First-principles data

Q: What does HSE06 hybrid DFT give for FeRh2Ga3 in P4/mmm?
A: The bulk modulus B0 is 212 GPa.